DFT results

With transition-state theory on rev-vdW-DF2//r2SCAN+rVV10 (no better than guessing on published processes), we obtain for the initial uptake of bis(ethylbenzene)molybdenum with no inhibitor on clean (110) surface of molybdenum in comparison with amorphous TiO₂ bearing 4.1 OH per square nanometer (precursor at 10 Pa) (remark: this method missed its lab check on sticking probabilities; first steps on ideal surfaces, not a film's selectivity; one patch of a glass that a learned potential made; the limits are for a further step that takes 1 s or no time; this approach missed its lab check on selectivity; uptake on Mo(110) may be too high; uptake on TiO2 may be too low) a lower limit of log10 of the uptake rate on Mo(110) over that on TiO2 (150 °C) of 0.0, a lower limit of log10 of the uptake rate on Mo(110) over that on TiO2 (250 °C) of 5.7, a lower limit of log10 of the uptake rate on Mo(110) over that on TiO2 (350 °C) of 5.8, a upper limit of log10 of the uptake rate on Mo(110) over that on TiO2 (150 °C) of 6.8, a upper limit of log10 of the uptake rate on Mo(110) over that on TiO2 (250 °C) of 9.2 and a upper limit of log10 of the uptake rate on Mo(110) over that on TiO2 (350 °C) of 10.9.